Calculated properties

4H-SiC(0001), with one H on each top Si atom, etch step (*C)2SiF2 + HF(g) → (*C)SiF3 + *CH (HF breaking the Si-C back bond; once the site has reacted with 1 HF), 0.98 nm² cell | HSE06-D3(BJ)//r²SCAN+rVV10 (remark: r2SCAN+rVV10 missed its lab check on barriers; on the hexagonally stacked one of this polytype's two terraces; other bonds change too) | Ea,rev: 2.78 eV
F-terminated m-ZrO2(-111) (18.0 F nm⁻²), ligand transfer F* + Hacac → acac* + HF, which hands acac to a top Zr atom (originally bonded to 5 F and 3 O), in-plane supercell area: 1.33 nm2 | ωB97M-V//r²SCAN+rVV10 (remark: r2SCAN+rVV10 missed its lab check on barriers; other bonds change too; the barrier may be largely the molecule's release from another site; the starting site has a lower form; the surface is metastable, as it has a lower form) | energy barrier of the back reaction from the adsorbed products: 0.62 eV | overall activation barrier including product desorption (maximum energy increase from any state to a subsequent one): 1.02 eV
silicon (100)-(2×1) with a single hydrogen on each dimer atom, etch step (*Ge)2(*GeH)SiF + HF(g) + H2O(g) → (*Ge)2SiF2 + *GeH2 + H2O(g) (HF breaking the Si-Ge dimer bond, with H2O as the proton's relay; Ge in place of three of the site's Si neighbours), in-plane supercell area: 1.18 nm2 | r²SCAN+rVV10 (remark: this method missed its lab check on barriers; a higher saddle may lie on the way; a lower path may exist; the saddle covers only a later part of the step; the saddle covers only part of the step) | energy barrier of the back reaction from the adsorbed products: 1.68 eV
near-interface dangling-bond defect on a Si atom bonded to three O atoms, in SiO2 on the polar (0001)/(000-1) surfaces of 4H-SiC, 4.6 Å into the amorphous SiO2 from interface 1, the Si face, (0001), of 4H-SiC against SiO2, total charge 0, reaction: Si-H + HCl → Si-Cl + H2 | r²SCAN+rVV10 (remark: one path at one site in one model; the products have a lower arrangement; not checked against measurements) | Ea,rev: 2.30 eV | total-energy change from initial to final state: -0.77 eV
silicon dangling bond with three silicon back bonds near the interface of HfO2 on SiO2/Si(001), 0.6 Å into the Si from interface 4, the lower (001) face of Si against SiO2, total charge 0, reaction: Si• + NH3 → Si-NH2 + H | RPBE (remark: one path at one site in one model; the released atom ends up bonded, not free; the bonds that change differ from those named; the products have a lower arrangement; not checked against measurements) | Ea,rev: 0.21 eV | total-energy change from initial to final state: 1.16 eV
a Si dangling bond (backed by three Si) near the interface of SiO2 on Si(001) (model 3), 0.8 Å into the Si from interface 2, total charge +1, reaction: Si-H + H in a bond of the channel → bare Si + H2 | DFT-HSE06 (remark: one path at one site in one model; the H2 is bound to the site; this method missed its lab check) | Ea,rev: 0.37 eV
Si0.5Ge0.5(100)-2×1 with one Cl saturating the dangling bond of each dimer atom, etch step (*Ge)SiCl3 + *Ge-Cl → *Ge-*Ge + SiCl4(g), where the two that stay were already bonded before the step (SiCl4 leaving, with a neighbour's Cl; once the site has reacted with 2 HCl), initial d(Si-Cl) = 2.03, 2.03, 2.04 Å and d(Si-Ge) = 2.43 Å at the reacting Si, 2.43 Å bond broken, cell area 1.22 nm² | rev-vdW-DF2//r²SCAN+rVV10 (remark: r2SCAN+rVV10 missed its lab check on barriers; includes the strain of a crowded layer; may include the relief of strain in an etched pit; one random arrangement of the alloy) | energy barrier for the back reaction from the adsorbed product complex: 0.84 eV
clean (-111) facet of m-HfO2, ligand transfer O* + SOCl2 → O-SOCl* + Cl*, which hands Cl to a top Hf atom (originally bonded to 6 O), in-plane supercell area: 1.31 nm2 | RPBE//r²SCAN+rVV10 (remark: not checked against measurements; a higher saddle may lie on the way; the ligand ends on another atom; the saddle covers only a later part of the step; the saddle covers only part of the step) | reverse reaction barrier: 1.43 eV
Ge(100)-(2×1) saturated with coadsorbed OH and H (one of each per dimer, OH in a same-side arrangement along the row), etch step (*Ge)2(*GeH)Ge(OH) + HCl(g) → (*Ge)2(*GeH)GeCl + H2O(g) (HCl replacing OH), at the Ge that starts bonded to O at 1.80, Ge at 2.44, Ge at 2.45 and Ge at 2.52 Å, whose 1.80 Å bond breaks, 1.28 nm² cell | HSE06-D3(BJ)//r²SCAN+rVV10 (remark: r2SCAN+rVV10 missed its lab check on barriers; a higher saddle may lie on the way; the saddle covers only a later part of the step; the saddle covers only part of the step) | energy barrier for the back reaction from the adsorbed product complex: 0.69 eV
an N vacancy near the interface of Al2O3 on Al0.25Ga0.75N(0001), 4.0 Å into the Al0.25Ga0.75N from interface 1, the Ga face, (0001), of Al0.25Ga0.75N against Al2O3, total charge +2, reaction: H in the N vacancy → the vacancy + H on a nearby anion | DFT-HSE06 (remark: one path at one site in one model; the products have a lower arrangement; not checked against measurements) | Ea,rev: 0.81 eV | total-energy change from initial to final state: 1.51 eV
V_O defect in the interface region of a-Al2O3 on a-InGaZn4O7, 2.6 Å into the amorphous InGaZn4O7 from interface 2, total charge +2, reaction: H in the O vacancy + H on a nearby anion → the vacancy + H2 | HISS (remark: one path at one site in one model; not checked against measurements) | Ea,rev: 0.48 eV
β-phase Si3N4 (0001) surface functionalized with NH2 at 6.0 groups/nm² and NH at 6.0 groups/nm², etch step (*N)2(*NH)SiBr + H2O(g) → (*N)2SiBr(OH)···*NH2 (H2O adding across the Si-N back bond (to *NH)), lateral cell size: 1.50 nm² | RPBE//r²SCAN+rVV10 (remark: r2SCAN+rVV10 missed its lab check on barriers; a lower path may exist; other bonds change too; the product isn't quite the equation's) | Ea,rev: 2.96 eV
clean Si0.75Ge0.25(001)-(2×1) at the in-plane lattice constant of Si (−1.0% strain), reaction BH3(g) → BH2* + H* (dissociative adsorption; BH2 goes to the Ge atom and H to the Si atom) at the two atoms of one dimer (bare Si and bare Ge), 2.36 nm² simulation cell | RPBE//r²SCAN+rVV10 (remark: r2SCAN+rVV10 missed its lab check on barriers; one random arrangement of the alloy; other bonds change too) | Ea,rev: 0.10 eV
V_O near the interface of SiO2 on Si0.75Ge0.25(001), Si0.75Ge0.25 lattice-matched in plane to Si, 2.0 Å into the amorphous SiO2 from interface 1, total charge 0, reaction: Si-Si + H2 → Si-H + H-Si | DFT-HSE06 (remark: one path at one site in one model; may include a change elsewhere in the stack; not checked against measurements) | Ea,rev: 2.48 eV
Si dangling-bond defect of the N_2O≡Si type near the interface of Si4O5N2 on Si(001), 4.1 Å into the amorphous Si4O5N2 from interface 1, total charge 0, reaction: Si-H → bare Si + H on a nearby anion | RPBE (remark: one path at one site in one model; an end point may not be fully relaxed; more than one step, with one saddle converged; not checked against measurements) | Ea,rev: 1.20 eV
a Ge dangling bond (backed by two Ge and one O) near the interface of SiO2 on Ge(001), 0.6 Å into the Ge from interface 1, total charge 0, reaction: Ge• + H2O → Ge-OH + H | LC-ωPBE (remark: one path at one site in one model; the bonds that change differ from those named; the released atom ends up bonded, not free; an end point may not be fully relaxed; not checked against measurements) | Ea,rev: 0.62 eV